monoclinic ZnRhLi in Pm was studied in DFT-PBEsol, where its average volume per atom equals 12.8 A^3/atom. monoclinic Mo2P3 in C2/m was studied in DFT-r2SCAN, where its DOS within ~0.4 eV of EF equals 0.365 states/eV per atom. A rhodium substitutional on iron (RhFe) in rhombohedral FeLa2LiO6 in R-3 (site fraction 1/4) was studied in DFT-PBEsol (remark: not the ground state), where its substitution energy E_sub equals 2.44 eV. A potassium substitutional on scandium (KSc) in rock-salt ScS in Fm-3m (site fraction 1/16) was studied in DFT-PBEsol, where its DOS within ~0.4 eV of EF equals 0.499 states/eV per atom. A tin substitutional on indium (SnIn) in orthorhombic BiIn2Pd8 in Cmmm (site fraction 1/6) was studied in DFT-r2SCAN, where its DOS within ~0.4 eV of EF equals 0.354 states/eV per atom. Within DFT-HSE06, fluorite-type RaF2(110) (slab thickness = 9.0 Å) is found to have an ionization potential (IP) of 7.60 eV. Within DFT (LDA), a (001) slab of Zn5Mn2 (~10 Å slab cut parallel to {11-23} of the hexagonal parent structure, with Fe occupying the outermost Mn sites) is found to have a DOS within ~0.2 eV of EF of 0.676 states/eV per atom, a degree of spin polarisation around EF of -39.48 % and a maximum spin magnetic moment on a single atom of 2.820 μ_B. Within vdW-DF3-opt2, orthorhombic Sc4P3S in Cmmm is found to have a ΔHf of -1.76 eV atom⁻¹. monoclinic ordered In2Te0.5S0.5 in C2/m was studied in DFT-r2SCAN, where its average distance between Te and its 6 nearest neighbours equals 3.108 Å. Within DFT-HSE06, the (10-10) surface of Hf6AlAs2 in P-62m (6.3 Å film) (remark: doubtful: it includes the strain energy of another functional's geometry) is found to have a surface energy σ of 1.83 J/m2. Within DFT-r2SCAN, tetragonal LiNaTe in P4/nmm is found to have an electron effective mass m* of 0.46 m_0. Within DFT-r2SCAN, a hafnium substitutional on zirconium (HfZr) in rhombohedral ZrY3O in R-3m (site fraction 1/7) is found to have a DOS within ~0.4 eV of EF of 1.126 states/eV per atom. orthorhombic AlGa5P4Sb2 in Pmm2 was studied in r2SCAN+D3(BJ)-ATM, where its computed maximum gap around the Fermi energy equals 0.694 eV and its computed energy of the lowest unoccupied state relative to the highest occupied state equals 0.694 eV. monoclinic Ir3CoTi4Ge4 in Pm was studied in MS0 (remark: doubtful: it includes the strain energy of another functional's geometry), where its mixing energy relative to TiIrGe and TiCoGe in the Pnma structure equals 2.333 meV atom⁻¹. tetragonal NbZrN(100) in P4/nmm (slab thickness = 6.6 Å) was studied in TM (remark: doubtful: it includes the strain energy of another functional's geometry), where its surface energy σ equals 2.68 J/m2. Within DFT-HSE06, orthorhombic Cu5Ni7 in Pmm2 is found to have a computed bandgap of 0.00 eV. Within DFT-HSE06, a selenium substitutional on tellurium (SeTe) (site 1 of 2) in monoclinic Ca5SrTe6 in C2/m (site fraction 1/18) is found to have a substitution energy E_sub of -0.54 eV. Within optPBE-vdW, tetragonal IrV2Ti2 in I4/mmm is found to have a DOS within ~0.2 eV of EF of 1.020 states/eV per atom. A neutral missing oxygen atom (VO) in a sheet of CaOCl (periodic cell with 24 atoms) was studied in DFT-HSE06, where its thickness excluding van der Waals radii equals 5.797 Å, its mean radial displacement of the defect's first coordination shell (positive outward) equals -0.116 Å and its maximum displacement of a host atom from its unrelaxed position equals 0.294 Å. Within DFT-HSE06, monoclinic Al3Ga4N7 in Cm is found to have a computed maximum gap around the Fermi energy of 3.964 eV and a computed energy of the lowest unoccupied state relative to the highest occupied state of 3.964 eV. Within DFT-HSE06, a neutral Cu interstitial in AuAgF6 in P312 (24-atom cell, from the pure elements) (remark: doubtful: it includes the strain energy of another functional's geometry) is found to have an energy of formation of -2.98 eV. A lead substitutional on titanium (PbTi) (site 4 of 4) in monoclinic NbTi4HfN6 in Pm (site fraction 1/8) was studied in PET-MAD-S 1.6 (machine-learned potential), where its substitution energy E_sub equals 7.65 eV. Within DFT-r2SCAN, an arsenic substitutional on silicon (AsSi) (next to 6 Pd and 3 Sc) in orthorhombic Pd4HfScSi2 in Amm2 (site fraction 1/8) is found to have a lattice parameter a of 6.993 Å, a cell length b of 3.754 Å, a unit-cell parameter c of 9.725 Å, a ⟨dNN⟩ (dopant site, 9-fold coordination) of 2.642 Å and a lattice volume change on a per-atom basis of 0.724 %. tetragonal ordered Mg0.4Zn0.6S(100) in I-4m2 (slab thickness = 5.8 Å) was studied in r2SCAN+D3(BJ), where its surface energy σ equals 0.77 J/m2. orthorhombic Sn2ZnNiPt2La3(010) in Amm2 (slab thickness = 6.5 Å) was studied in DFT-HSE06, where its DOS within ~0.2 eV of EF equals 0.448 states/eV per atom. Within BLYP, ScNbSi in P4/nmm (remark: doubtful: it includes the strain energy of another functional's geometry) is found to have a ΔHf of -0.54 eV atom⁻¹. Within DFT-HSE06, a neutral missing sulfur atom (VS) (site 1 of 2) in monoclinic AgS2 in P2/c (periodic cell with 24 atoms) is found to have a computed maximum gap around the Fermi energy of 1.301 eV and a computed energy of the lowest unoccupied state relative to the highest occupied state of 0.347 eV. Within DFT-HSE06, an arsenic substitutional on antimony (AsSb) (site 1 of 3) in monoclinic ordered InP0.625Sb0.375 in Pm (site fraction 1/6) is found to have a computed energy of the lowest unoccupied state relative to the highest occupied state of 0.190 eV. Within DFT-PBEsol, monoclinic InCu2S3 in Cm is found to have a DOS within ~0.4 eV of EF of 0.471 states/eV per atom. Within DFT-HSE06, trigonal Al2CrTi3C2 in P3m1 (remark: doubtful: the cell isn't fully relaxed) is found to have a DOS within ~0.4 eV of EF of 0.315 states/eV per atom. MnAg7AuCu2 in Cm was studied in DFT-r2SCAN, where its DOS within ~0.4 eV of EF equals 0.285 states/eV per atom, its degree of spin polarisation around EF equals -8.31 %, its maximum spin magnetic moment on a single atom equals 4.392 μ_B and its mixing energy relative to MnAu8Cu2 and MnAg8Cu2 in the C2/m structure equals -17.15 meV atom⁻¹. A carbon substitutional on phosphorus (CP) (3-fold site) in trigonal NiWP in P31m (site fraction 1/9) was studied in DFT-r2SCAN, where its substitution energy E_sub equals 2.50 eV.